Task: estimate the rev-vdW-DF2 result for Hf adatom on free-standing monolayer InSe.
Answer: stable charge state at midgap Fermi level 0.00 e